DFT results

At the r2SCAN level, MgPd$_{6}$Te (No. 123) shows an E$_{form}$ of -0.35 eV atom⁻¹. According to r2SCAN, LaFe$_{3}$Ge$_{2}$ (No. 194) has a first-neighbor distance r(Fe–Ge) of 2.43 angstrom, a shortest Fe–Fe bond length of 2.52 angstrom and a first-neighbor distance r(La–Ge) of 3.13 angstrom.